* MgHgZn2Se4 (space group I-4): HSE06+D3 energy of formation -0.83 eV/atom
* Li₃Cd₃Sn (space group P6₃/m, no. 176): r²SCAN energy of formation -0.28 eV/atom
* monoclinic zinc tungsten oxide: r²SCAN+rVV10 density 8.00 g/cm³, energy above competing phases -74 meV/atom, cohesive energy 5.76 eV/atom; vs experimental value: density = 7.872 g/cm³ (sanmartinite (wolframite type), 298 K, X-ray density, X-ray diffraction)
* hexagonal gallium monotelluride(0001): r²SCAN+rVV10 ionization energy 5.15 eV; vs experimental value: GaTe (C2/m): ionisation energy = 4.95 eV
* Ga₃₅BSe₃₆ (space group P3m1, no. 156): HSE06+D3 volume 23.4 Å³/atom
* Pd2Be (space group I4/mmm): r²SCAN with the RPA's correction mean energy of a set of vacancies with the RPA's correction 1.56 eV
* Tl₆SnBr₈ (space group R-3, no. 148): HSE calculated band gap 3.24 eV
* LaNiBi₂ (space group P4/nmm, no. 129): r²SCAN density 9.70 g/cm³, energy above competing phases 33 meV/atom, cohesive energy 3.91 eV/atom, states at Fermi level 0.73 per eV per atom
* La2NBr2 (space group R-3m): r²SCAN+rVV10 bulk modulus 37 GPa
* BaCoN (space group Pnma, no. 62), neutral N-site vacancy (V_N): r²SCAN change of the net moment by a vacancy 0.13 μB
* Sc11Ga20ReO48 (space group F222): r²SCAN bulk modulus 185 GPa
* ordered Ti₃Sn₀.₇₅Si₀.₂₅O₈(1 1 -1) (space group C2, no. 5): r²SCAN surface energy 1.25 J/m2
* Ca₇Ni₁₂WO₃₂ (space group P1, no. 1): r²SCAN+U volume 11.1 Å³/atom
* gadolinium scandium oxide (GdScO₃) (space group Pnma, no. 62), (0 0 1) surface: r²SCAN surface energy 1.51 J/m2
* silver orthothiophosphate (Ag₃PS₄) (space group Pmn2₁, no. 31), interstitial Li (Liᵢ): the study of a defect (r²SCAN, against HSE06's band edges) defect's formation energy in mid-gap, under the growth that favours it 0.93 eV, interstitial's formation energy in mid-gap, from its element -1.31 eV
* ordered Hf₂.₅Zr₀.₅C₂N (space group C2/m, no. 12): r²SCAN density 11.92 g/cm³, cohesive energy 7.87 eV/atom, states at Fermi level 0.183 per eV per atom